AuPd3Pt2 (P4/mmm) was studied in r2SCAN, where its logarithmic derivative of the magnetic moment with respect to volume equals 5.97 and its bulk modulus under hydrostatic loading equals 201 GPa.

Within r²SCAN+rVV10, Cl6Cs2PbYb (Fm-3m) is found to have a cesium electric field gradient (Vzz) of 0.00 ×10²¹ V/m², a lead electric field gradient (Vzz) of 0.00 ×10²¹ V/m², an ytterbium electric field gradient (Vzz) of 0.00 ×10²¹ V/m², a chlorine electric field gradient (Vzz) of 5.06 ×10²¹ V/m², an electric field gradient asymmetry η at the chlorine nucleus of 0.00 and a Cl quadrupolar coupling magnitude of 10.0 MHz.

Within r2SCAN, CaCu2Ga2La (P-3m1) is found to have an electron occupation of the 4s subshell per gallium atom of 1.4, an occupied Ga 4s band center relative to the Fermi level of -6.19 eV, an electron occupation of the 4p subshell per gallium atom of 2.7 and an occupied Ga 4p band center relative to the Fermi level of -1.77 eV.

Mg2Sb2Y (P-3m1) was studied in r²SCAN+rVV10, where its NN Mg–Sb separation equals 2.80 Å and its NN Y–Sb separation equals 3.19 Å.